Computed values

DFT-r2SCAN run on HfMg₃N₆Ti₂ in C2/m, No. 12, (010) surface, 13.8 Å thick finished: surface energy = 2.62 J/m2